amorphous Co50W50, melt-quenched, begun with parallel moments by PBEsol (remark: a learned potential made the glass) -> d_min(Co–Co) 2.16 angstrom, minimum Co–W nearest-neighbour separation 2.25 angstrom, d_min(W–W) 2.49 angstrom